Calculated properties

At the DFT (PBEsol) level, antipolar orthorhombic Pbca Hf<sub>0.5</sub>Zr<sub>0.5</sub>O<sub>2</sub> with a cobalt cation fraction of 9.38% and a compensating oxygen-vacancy concentration of 4.69% of O sites (no applied stress, one SQS realization with cell contents Zr<sub>15</sub>Hf<sub>14</sub>Co<sub>3</sub>O<sub>61</sub>) (remark: not checked against measurements) shows a shortest edge of the pseudocubic cell of 5.021 Å, a middle edge of the pseudocubic cell of 5.093 Å and a longest edge of the pseudocubic cell of 5.178 Å. According to ωB97X-D3(BJ), the transition state of the gas-phase reaction Hf(CH3O)3Cp + SiH3NHSiH3 → Hf(N(SiH3)2)(CH3O)3 + CpH (singlet path; second reactant: a molecular model of an imide bridge; surface modeled: silicon nitride) has a H-C distance (forming bond) of 1.34 Å and a H-C Mayer bond order (forming bond) of 0.57. According to r²SCAN-D4//ωB97X-D3(BJ), the gas-phase dissociation TiCp2Me → TiCpMe + Cp (remark: not checked against measurements) has a bond dissociation energy at 0 K of 3.94 eV. According to PBE0-D3(BJ)//ωB97X-D3(BJ), the gas-phase dissociation AlMe3(NMe3) → AlMe2(NMe3) + CH3 (remark: not checked against measurements) has a bond dissociation energy at 0 K of 3.52 eV. At the rev-vdW-DF2 level, SiCl<sub>2</sub> on the Ru/Si-terminated CsCl-type RuSi(110) surface (remark: this method missed its lab check) shows an adsorption energy (negative if bound) of -2.54 eV and a formation energy (against HCl(g), SiH4(g) and H2(g)) of -2.74 eV. According to DFT (PBEsol), polar orthorhombic (Pca21) ZrO2 with Ca on 3.12% of the cation sites and compensating vacancies on 1.56% of the O sites ((111) film at -3% biaxial strain, one quasi-random Zr31CaO63 cell, single domain, axis 1 the long one and 3 along the polarization as counted from fluorite) (remark: not checked against measurements) has a piezoelectric constant e33 of -2.71 C/m², a piezoelectric constant e31 of -0.65 C/m², a piezoelectric constant e32 of -2.40 C/m², a piezoelectric constant e15 of -0.06 C/m² and a piezoelectric constant e24 of 0.83 C/m². According to optB88-vdW//rev-vdW-DF2, CH<sub>2</sub>C(O)CHNCHO* → OCHNCHCO* + CH<sub>2</sub>* on Cu(111) (remark: not checked against measurements) has a reaction energy (each species adsorbed separately) of 1.44 eV. At the HSE06 (relaxed in HSE06) level, the N_O defect in a-In-Ga-Zn-O with a cation ratio of In:Ga:Zn = 3:2:1 (site: O, original bonds: O–In 2.08 Å, O–In 2.13 Å, O–In 2.27 Å) (remark: a learned potential made the glass; not checked against measurements, and a related check on crystals missed; one site in one model) shows an effective correlation energy U of -0.46 eV. At the transition-state theory on optB88-vdW//r²SCAN+rVV10 level, bis(cyclopentadienyl)nickel adsorbed on bare (0001) face of ruthenium (A = 1.01 nm², P = 10 Pa) (remark: not checked against measurements; crowded by its periodic images; the adsorbed molecule has a nearly broken bond) shows a log10 of the equilibrium fractional coverage by the intact molecule, ignoring reactions (250 °C) of 0.0. According to harmonic transition-state theory on optB88-vdW//rev-vdW-DF2, loss of one H atom from adsorbed Ti(CH<sub>3</sub>)<sub>2</sub> to the surface, forming Ti(CH<sub>2</sub>)(CH<sub>3</sub>)* and H*, on Si-terminated TiSi<sub>2</sub> (C54) (111) (remark: the same calculation in rev-vdW-DF2 missed its lab check on barriers) has a log10 of the forward rate constant in s⁻¹ (200 °C) of 1.8, a log10 of the forward rate constant in s⁻¹ (300 °C) of 3.5, a log10 of the forward rate constant in s⁻¹ (400 °C) of 4.7 and a log10 of the backward rate constant in s⁻¹ (300 °C, per site at unit coverages) of 4.2. At the scalar-relativistic r²SCAN level, the Kr + Rh system (two neutral atoms in free space) (lowest-energy electronic solution found) shows an energy of the next electron configuration found above the lowest (2.8 Å apart) of 0.10 eV and an energy of the next electron configuration found above the lowest (3 Å apart) of 0.07 eV. At the DD-RSH-CAM level, a lithium-on-germanium substitution in tetragonal GeSi<sub>3</sub> (space group P-4m2, #115) (chemically ordered alloy) shows a distance from the Li atom to its nearest neighbour, Si (charge +1) of 2.48 Å, a displacement of the Li atom from the lattice site (charge +1) of 0.31 Å, a distance from the Li atom to its nearest neighbour, Si (charge 0) of 2.42 Å, a displacement of the Li atom from the lattice site (charge 0) of 0.21 Å, a distance from the Li atom to its nearest neighbour, Si (charge -1) of 2.32 Å and a displacement of the Li atom from the lattice site (charge -1) of 0.54 Å.